Computed values

With r2SCAN, we obtain for BeZnTeSe (Cc) a ΔH$_{f}$ of -0.7 eV/atom.